Q: What does PBEsol (partly with r2SCAN force constants) + T-matrix and Boltzmann transport give for a Mg(Ga) center in indium gallium zinc oxide (ZnInGaO₄) [R3m, No. 160] (ordered model, charge -1, no free-carrier scattering, 1e20 defects/cm³, averaged over directions) (remark: the same calculation in r2SCAN missed its lab check on dopants that give free carriers; the defect's scattering is probably a little low; the real, disordered material conducts heat much less well)?
A: The lattice thermal conductivity at room temperature with defect scattering from force-constant changes only is 22.6 W/(m K).

Q: What does HSE06 (partly with r2SCAN force constants) + T-matrix and Boltzmann transport give for Hf on B's site in BN [F-43m] (charge +1, no free-carrier scattering) (remark: the same calculation in r2SCAN missed its lab check on dopants that give free carriers; the defect's scattering is probably a little low; from a small supercell, whose images affect the defect strongly)?
A: The lattice heat conductivity for 1 × 10¹⁷ defects per cubic centimetre at room temperature is 899 W/(m K), the kL (300 K, defect conc. 1e18 cm⁻³) is 857 W/(m K), the lattice thermal conductivity κl (300 K, 1e19 defects/cm³) is 663 W/(m K), the lattice contribution to the thermal conductivity at room temperature with 1 × 10²⁰ defects per cm³ is 267 W/(m K) and the lattice thermal conductivity κL (300 K, 1e21 defects/cm³) is 54.1 W/(m K).

Task: estimate the PBEsol (partly with r2SCAN force constants) + T-matrix and Boltzmann transport result for a Cuᵢ center in 3C-silicon carbide [F-43m, No. 216] (charge +1, no free-carrier scattering) (remark: the same calculation in r2SCAN missed its lab check on dopants that give free carriers; the defect's scattering is probably a little low; may not be converged in the phonon mesh; rough, as it's largely extrapolated to long waves).
Answer: lattice thermal conductivity κL (300 K, 1e21 defects/cm³) 75.5 W/(m K)

Q: What does PBEsol (partly with r2SCAN force constants) + T-matrix and Boltzmann transport give for interstitial Mg in cubic BAs [F-43m] (charge +2, no free-carrier scattering) (remark: the same calculation in r2SCAN missed its lab check on dopants that give free carriers; from a small supercell, whose images affect the defect strongly)?
A: The lattice heat conductivity for 1 × 10¹⁷ defects per cubic centimetre at room temperature is 1230 W/(m K), the kL (300 K, defect conc. 1e18 cm⁻³) is 1030 W/(m K), the lattice thermal conductivity κl (300 K, 1e19 defects/cm³) is 492 W/(m K), the lattice contribution to the thermal conductivity at room temperature with 1 × 10²⁰ defects per cm³ is 167 W/(m K) and the lattice thermal conductivity κL (300 K, 1e21 defects/cm³) is 72.1 W/(m K).